We ran DFT (r2SCAN) on BaCa2Mg2 (P4/mbm) and found that its volume is 36.5 Å3/atom.
When CaScAs (P4/nmm) is calculated with DFT (r2SCAN), the minimum Sc–As interatomic distance is 2.90 Å and the minimum Ca–As interatomic distance is 3.09 Å.
When La7Pt2Au2 (Imm2) is calculated with DFT (r2SCAN), the volume magnetization μ_0M is 0.037 T and the P(E_F) is 7 %.
When lithium hydrosulfide (Ama2) is calculated with hybrid DFT (HSE06), the calculated energy band gap is 4.66 eV.
We ran DFT (r2SCAN) on CaMg2Au4Zn (R-3m) and found that its formation enthalpy is -0.55 eV per atom.
When RbTlCl2F2 (Cmcm) is calculated with r2SCAN+rVV10, the m_e* is 0.62 m_0.
We ran hybrid DFT (HSE06) on (NS2)(AsF6) (C2/m) and found that its calculated minimum vertical gap between the valence and conduction bands is 3.33 eV and its calculated band-gap energy (incl. SOC) is 3.31 eV.
We ran DFT (r2SCAN) on HfMn11B (P1) and found that its total spin moment (SOC included) is 3.36 μB per formula unit.